When Hg₃O(SO₄) [C2, no. 5] is calculated with DFT-r2SCAN, the total magnetic moment per atom is 0.00 μB/atom.